Crystal, Symmetry, Theory, Electronic contribution to the dielectric constant from r2SCAN
InSiHS, No. 164, r2SCAN, 5.87
TiK₂F₆, No. 164, r2SCAN, 2.28
LaICl2, P21/m, r2SCAN, 4.30
HgCs₂I₂F₂, No. 139, r2SCAN, 3.44
TlRbO, No. 12, r2SCAN, 4.59
Hf3GeO8, P1, r2SCAN, 4.45
LaFrO₂, No. 194, r2SCAN, 4.05
SnBeF₄, No. 5, r2SCAN, 2.50
AlNaFr₂I₆, No. 225, r2SCAN, 3.73
RbZnCO₃F, No. 174, r2SCAN, 2.52
HgXe₃, No. 194, r2SCAN, 2.64
HfZnF₆, No. 148, r2SCAN, 2.20